Computed values

Q: What does r²SCAN + Kubo-Greenwood on PBEsol geometries give for randomly distributed Si vacancies in IrSi in Pnma, no. 62 (12% of Si sites, equivalent to 6.0 per 100 total lattice sites, no thermal vibrations, isotropic average) (remark: not checked against measurements; part may come from the host's own distortion; a cell changed shape, which a film might not allow)?
A: The ρ0 is 217 μΩ·cm and the specific residual resistivity of the defects ρ0/c is 36 μΩ cm per % of sites.

Q: What does LDA + Kubo-Greenwood on PBEsol geometries give for Ti randomly substituted for Ta in TaC in Fm-3m, no. 225 (24% of Ta sites, equivalent to 12.0 per 100 total lattice sites, no thermal vibrations, isotropic average) (remark: not checked against measurements)?
A: The ρ0 is 3.7 μΩ·cm and the specific residual resistivity of the defects ρ0/c is 0.31 μΩ cm per % of sites.